1. bare Ru(0001) surface, reaction [C2H3O2]* + Hf(NEtMe)4 → NEtMe* + [C2H3O2]Hf(NEtMe)3* (Hf(NEtMe)4 = tetrakis(ethylmethylamido)hafnium) at a full inhibitor layer of acetic acid (bound by AcOH → C2H3O2* + ½ H2; 7.6 per nm²), 1.57 nm² cell, gas at 10 Pa: transition-state theory on r²SCAN+rVV10 (remark: not checked against measurements; a surface atom is drawn up, over an unknown barrier; from a constrained structure, not a true saddle; the final products' energy is unknown; with estimated vibrations) log10 of the net rate per site in s⁻¹ at 150 °C, for this reaction in the absence of competing ones -73.9, log10 of the net rate per site in s⁻¹ at 250 °C, for this reaction in the absence of competing ones -61.1, log10 of the net rate per site in s⁻¹ at 350 °C, for this reaction in the absence of competing ones -52.4